Calculated properties

When CoNiPbS4 (Cm) is calculated with DFT (PBEsol), the mean atomic volume is 18.7 Å³ per atom.